First-principles data

## co-substituted orthorhombic Hf<sub>0.5</sub>Zr<sub>0.5</sub>O<sub>2</sub> (space group Pbcn, No. 60) with 3.12% Y occupancy of the cation sites and 1.56% F occupancy of the anion sites, 0 GPa, Zr<sub>16</sub>Hf<sub>15</sub>YO<sub>63</sub>F quasirandom supercell, single configuration
r²SCAN+rVV10 results
remark: not checked against measurements
energy relative to the polar orthorhombic Pca2_1 phase: 93.5 meV per formula unit

## antipolar orthorhombic (Pbca) HfO2 with S on 3.12% of the anion sites, fully relaxed Hf<sub>32</sub>O<sub>62</sub>S<sub>2</sub> supercell
r²SCAN results
remark: not checked against measurements
energy relative to the polar orthorhombic Pca2_1 phase: -23.2 meV per formula unit